First-principles data

Crystal  Space group  System  Method  Remark  Work function [eV]
Ag2Al (001)  C2/c  11.5 Å film  HSE06  -  4.63
IrRh2CoAl4  R-3m  (11-20) surface, 4.2 Å film  HSE06  doubtful  4.83
SrCo2Ga5 (100)  Immm  9.9 Å film  r2SCAN+rVV10  -  4.07
RuIr5Ga4  P4/mmm  (101) surface, 11.2 Å film  v2-sregTM  -  4.54
NbRhPt3 (001)  Cmcm  7.7 Å film  HSE06  -  4.93
SrCo4Ge6 (001)  I-42m  4.3 Å film  r²SCAN  -  4.94
La3Pt2Cu4 (001)  C2/m  8.0 Å film  BEEF-vdW  -  3.45
YSc2Pd3  P4/mmm  (110) surface, 9.4 Å film  HSE06  -  3.32
Ru2IrSi3 (101)  P4/mmm  11.2 Å film  HSE06  -  4.67
Ti2CoGa3 (10-10)  P6_3/mmc  4.3 Å film  GGA-PBEsol  -  3.91
MgY2 (001)  Cmcm  13.5 Å film  LDA  -  3.56
TaNbWMo (110)  F-43m  9.1 Å film  GGA-PBEsol  -  4.68
NbTi5C6 (010)  C2/m  4.6 Å film  r2SCAN+SOC  -  3.96
SrMg2InSn (100)  I4mm  4.7 Å film  GGA-PBEsol  -  3.47
RuNi (11-20)  P3m1  3.9 Å film  r²SCAN  doubtful  4.30
V3S2  -  Ti-on-vanadium substitution (13-fold site) in a sheet, 6.67% Ti  HSE06  doubtful  4.23
Ta8Sn (110)  I4/mmm  20.8 Å film  GGA-PBEsol  -  4.92
AgSn (110)  I4/m  15.0 Å film  HSE06  -  4.27
Ti4AuZn  P4/mmm  (110) surface, 4.2 Å film  GGA-PBEsol  -  4.15
V7Co6  -  (10-11) film, about 8 Å thick, with Ni for the outermost Co  GGA-PBEsol  doubtful: the cells may differ in a second way, such as a distortion that only some of them made, so their differences needn't come from the stated change  4.32
Sc2Pt5Zn  -  (100) film, about 8 Å thick (on the ordered crystal's own axes), with Rh for the outermost Pt  GGA-PBEsol  -  4.05
Ti2TaNi2Al5 (101)  P4/mbm  7.1 Å film  r²SCAN  -  4.06
PdNi4S8 (001)  F-43m  14.2 Å film  GGA-PBEsol  -  5.39
Ti3Ru2Sn3 (10-10)  P-62m  6.3 Å film  GGA-PBEsol  -  4.30